[r2SCAN+rVV10] low-cristobalite SiO2(101) (single-silanol coverage: 4.9 nm⁻²), band of the Si-O stretch of OH bonded to Si and Zr (one mode per cell) at the reacting site after the step Zr-O-H* + Hf(NMe2)4 → Zr-O-Hf(NMe2)3* + HNMe2 (earlier: ZrCl4 binds at O-H and loses Cl as HCl, then H2O replaces the grafted group's Cl with OH, releasing HCl (three times)), 1.6 nm² cell (remark: the product may have lower forms): mean length of the stretching bonds = 1.662 Å, Cartesian force constant between the bond's two atoms (along the bond) = 20.5 eV/Å²
[r2SCAN+rVV10] β-Si3N4(0001) covered with NH2 (6.0 nm⁻²) and NH (6.0 nm⁻²), band of the N-C stretch of CH2 bonded to C and N (mixed with the N-C stretch of CH3 bonded to N; the higher in wavenumber of 2 such; one mode per cell) at the reacting site before the step N-Hf(NH2)(NEtMe)2* + NH3 → N-Hf(NH2)2(NEtMe)* + HNEtMe (earlier: Hf(NEtMe)4 binds at N-H and loses NEtMe as HNEtMe, then NH3 replaces the grafted group's NEtMe with NH2, releasing HNEtMe), 1.5 nm² cell: mean length of the stretching bonds = 1.454 Å, Cartesian force constant between the bond's two atoms (along the bond) = 18.6 eV/Å², share of the named motion in the band = 38 %